Relaxed structures from a DFT study of SiH4 adsorbed on Ru(0001) precovered with 1.9 acac per nm²

They can include metastable forms and reference structures, such as a clean host or a free molecule. Learned potentials proposed many of the starting structures, and made any amorphous part.

A slab (C15H25O6Ru100Si), relaxed in rev-vdW-DF2 with the first 50 atoms held:
147
Lattice="13.5531 0 0 -6.7765 11.7373 0 0 0 25" pbc="T T F"
Ru 0 1.565 6
Ru 2.711 1.565 6
Ru 5.421 1.565 6
Ru 8.132 1.565 6
Ru 10.842 1.565 6
Ru -1.355 3.912 6
Ru 1.355 3.912 6
Ru 4.066 3.912 6
Ru 6.777 3.912 6
Ru 9.487 3.912 6
Ru -2.711 6.26 6
Ru 0 6.26 6
Ru 2.711 6.26 6
Ru 5.421 6.26 6
Ru 8.132 6.26 6
Ru -4.066 8.607 6
Ru -1.355 8.607 6
Ru 1.355 8.607 6
Ru 4.066 8.607 6
Ru 6.776 8.607 6
Ru -5.421 10.955 6
Ru -2.711 10.955 6
Ru 0 10.955 6
Ru 2.711 10.955 6
Ru 5.421 10.955 6
Ru 1.355 0.782 8.138
Ru 4.066 0.782 8.138
Ru 6.777 0.782 8.138
Ru 9.487 0.782 8.138
Ru 12.198 0.782 8.138
Ru 0 3.13 8.138
Ru 2.711 3.13 8.138
Ru 5.421 3.13 8.138
Ru 8.132 3.13 8.138
Ru 10.843 3.13 8.138
Ru -1.355 5.477 8.138
Ru 1.355 5.477 8.138
Ru 4.066 5.477 8.138
Ru 6.777 5.477 8.138
Ru 9.487 5.477 8.138
Ru -2.711 7.825 8.138
Ru 0 7.825 8.138
Ru 2.711 7.825 8.138
Ru 5.421 7.825 8.138
Ru 8.132 7.825 8.138
Ru -4.066 10.172 8.138
Ru -1.355 10.172 8.138
Ru 1.355 10.172 8.138
Ru 4.066 10.172 8.138
Ru 6.777 10.172 8.138
Ru 2.736 6.261 10.248
Ru -0.005 10.944 10.234
Ru 8.143 1.544 10.253
Ru 0.007 1.562 10.275
Ru 2.716 1.57 10.283
Ru 5.41 1.566 10.256
Ru 10.846 1.566 10.278
Ru -1.361 3.917 10.293
Ru 1.348 3.908 10.255
Ru 4.075 3.932 10.252
Ru 6.773 3.916 10.258
Ru 9.497 3.917 10.261
Ru -2.692 6.264 10.277
Ru 0.015 6.252 10.291
Ru 5.442 6.266 10.307
Ru 8.133 6.268 10.268
Ru -4.048 8.613 10.275
Ru -1.35 8.6 10.275
Ru 1.357 8.595 10.261
Ru 4.069 8.614 10.271
Ru 6.777 8.612 10.278
Ru -5.422 10.955 10.303
Ru -2.707 10.967 10.287
Ru 2.708 10.95 10.285
Ru 5.427 10.951 10.282
Ru 4.08 0.812 12.325
Ru 12.194 0.77 12.315
Ru 5.399 3.141 12.312
Ru 8.121 3.12 12.303
Ru 4.095 5.466 12.316
Ru 9.458 5.511 12.329
Ru -2.67 7.779 12.324
Ru 0.003 7.808 12.328
Ru 2.71 7.798 12.31
Ru 8.158 7.843 12.335
Ru 4.062 10.172 12.322
Ru 1.353 0.85 12.361
Ru 9.51 0.789 12.371
Ru 6.754 0.864 12.38
Ru -0.041 3.103 12.435
Ru 2.749 3.144 12.362
Ru 10.81 3.11 12.406
Ru 6.842 5.436 12.383
Ru -1.319 5.467 12.368
Ru 1.397 5.493 12.371
Ru 5.403 7.815 12.361
Ru -1.415 10.12 12.429
Ru 1.437 10.098 12.402
Ru -4.047 10.226 12.357
Ru 6.754 10.18 12.41
H 6.771 1.127 14.024
O 0.995 2.051 14.131
O -0.455 4.489 14.116
O 8.311 5.105 14.055
H -1.47 9.777 14.066
H 1.658 9.999 14.059
Si 0.032 10.98 14.077
C 8.498 3.736 14.333
H -3.544 10.184 14.305
O 9.689 1.016 14.409
C 2.112 2.832 14.398
C 0.757 5.093 14.406
O 8.175 8.014 14.378
C 9.948 3.417 14.479
C 1.953 4.276 14.481
O 5.378 7.841 14.466
C 7.961 9.298 14.52
C 10.446 2.093 14.621
C 6.642 9.883 14.612
C 5.437 9.092 14.752
H 12.315 1.035 14.884
H 10.572 4.211 14.914
H 2.802 4.785 14.949
H 3.441 1.215 14.95
H -0.112 6.986 14.977
C -4.435 10.122 15.011
H 6.602 10.872 15.076
H 6.533 3.464 15.198
H 4.053 10.73 15.204
C 3.099 2.188 15.344
C 0.639 6.268 15.349
H -4.723 11.14 15.294
C 11.718 1.824 15.379
C 7.588 3.273 15.45
H 3.389 9.072 15.401
H -1.209 2.718 15.475
H 3.985 2.824 15.481
H 1.601 6.789 15.454
C 4.283 9.697 15.514
H 7.728 2.202 15.643
H 0.033 11.006 15.571
H -3.978 9.59 15.864
H 2.623 2.019 16.328
H 0.31 5.916 16.344
H 11.444 1.444 16.38
H 7.835 3.838 16.369
H 4.562 9.729 16.584
